First-principles data

* SiGe3O8 (space group C2, monoclinic): DFT (PBE) electron effective mass m* 0.53 mₑ